Simulation summary

Formula; Symmetry; Method; Calculated bandgap energy [eV]
tetragonal VNi2Al3; P4/mmm, #123; DFT (r2SCAN); 0.00